Simulation summary

B₂CdO₃S₃Zr (P1) / SCAN+rVV10 / theoretical band gap E_g: 2.63 eV
InMnPtRh (F4̄3m) / DFT-r2SCAN (remark: without LO-TO splitting) / highest-frequency Γ mode without LO–TO splitting: 201 cm^-1
Ga₂STe₂ (Imm2), under 2 GPa pressure / DFT-PBEsol / minimum optical phonon frequency ω_min at the Γ point (imaginary modes negative): 59.74 cm^-1
AlInS₃ (R3c), uniaxial [0001] strain of -4.5% / TASK / theoretical lowest direct bandgap: 3.188 eV
CoNiCd2 (P4/mmm) / DFT-PBEsol / incompressibility: 143 GPa
As₂BaCdCu (I4̄m2) / DFT-PBEsol / cell volume per atom: 22.4 Å^3/atom
CS₃Sc₄ (I4/mmm) / WC (remark: doubtful: it includes the strain energy of another functional's geometry) / formation energy from the elements: -1.82 eV per atom
β-Ga₂Se₃, ε_biax = +0.8% in the (001) plane / DD-r2SCANH / theoretical band gap E_g: 2.41 eV [measured: unstrained Ga2Se3 (β, Cc): band gap 1.96 eV (300 K, indirect, electroabsorption)]
AgCuSb (F4̄3m), ε_biax = -3% in the (001) plane / BEEF-vdW / cell volume per atom: 20.3 Å^3/atom
MoRu₂Si (P4/mmm) / PET-OMAD-S (machine-learned potential) (remark: without LO-TO splitting) / highest-frequency Γ mode without LO–TO splitting: 363 cm^-1
Rh2PtNiAl4 (R-3m), +4.5% shear strain between [1-100] and [0001] / DFT-PBEsol / minimum optical phonon frequency ω_min at the Γ point (imaginary modes negative): 94.56 cm^-1
Mg2LuAg (F-43m) / MS0 / formation energy from the elements: -0.18 eV per atom